Simulation summary

At the r2SCAN meta-GGA level, intermetallic TiTaW₂ [P4mm, tetragonal] shows a density of electronic states g(E) within roughly 0.2 eV on either side of the Fermi level of 1.105 states/eV per atom and an average Fermi velocity of 4.269 10⁵ m/s. According to DFT (PBEsol), TaVN₂ (tantalum vanadium nitride) [Pmm2, orthorhombic] has a density of electronic states g(E) within roughly 0.2 eV on either side of the Fermi level of 0.097 states/eV per atom, a polycrystalline shear modulus in the Voigt-Reuss-Hill approximation of 255.2 GPa, a Young's modulus E in the Hill approximation of 615.0 GPa, a Voigt-Reuss-Hill Poisson ratio ν_VRH of 0.205, a polycrystalline longitudinal sound velocity of 7.809 km/s and an isotropic aggregate V_S of 4.756 km/s. When unstrained V (Im-3m) is measured, the plasma energy is 4.92 eV (from infrared Drude fit, optical). At the r2SCAN meta-GGA level, bcc V (-0.75% biaxial strain in the (110) plane) shows a density of electronic states g(E) within roughly 0.2 eV on either side of the Fermi level of 1.657 states/eV per atom, an average Fermi velocity of 4.137 10⁵ m/s, a directionally averaged bare plasma frequency of 8.247 eV, a direction-averaged ρλ of 3.486 10⁻¹⁶ Ω m², an E(ε) − E(0) of 0.709 meV per atom and a mean in-plane stress (negative in compression) of -0.965 GPa. According to r2SCAN meta-GGA, CsCl-type RuSi has a density of electronic states g(E) within roughly 0.2 eV on either side of the Fermi level of 0.108 states/eV per atom, a directionally averaged bare plasma frequency of 5.730 eV and a direction-averaged ρλ of 18.02 10⁻¹⁶ Ω m².